DFT results

When substitutional Co on the Al sublattice at the Σ9 (221)/[1-10] STGB in CsCl-type NiAl (one solute atom per 0.74 nm²) is calculated with RPBE (remark: not checked against measurements), the min E_seg vs. substitutional solute in bulk NiAl (E_seg < 0: segregation favored) is -0.28 eV.

We ran DFT (PBEsol) on Ta substituting for Ni at the coincidence interface of NiAl(110) with bcc Ta(110) (one solute atom per 0.70 nm², matched at 2:3 surface cells, rotated by 0°, Ta strained by 0.1% and 0.1%) (remark: not checked against measurements; an idealized interface, with no sites tried inside the Ta) and found that its min E_seg vs. substitutional solute in bulk NiAl (E_seg < 0: segregation favored) is -1.22 eV.